DFT results

Calculations on intermetallic Hf3Cu2Au [P4mm, tetragonal] with r2SCAN meta-GGA yield a 5d-projected electron count per Hf site in the occupied bands of 3.1, an occupied Hf 5d band center relative to the Fermi level of -2.03 eV, a 3d-projected electron count per Cu site in the occupied bands of 9.7, an occupied Cu 3d band center relative to the Fermi level of -3.35 eV, a 5d-projected electron count per Au site in the occupied bands of 9.5 and an occupied Au 5d band center relative to the Fermi level of -5.67 eV.